formula, symmetry, theory, calculated least direct gap [eV], calculated band gap with spin-orbit coupling [eV], calculated least direct gap with spin-orbit coupling [eV]
Zn4Te3Se, "P-43m, no. 215", HSE06, 2.09, 1.81, 1.81
AsP3, "Cm, no. 8", HSE06, 0.44, 0.44, 0.44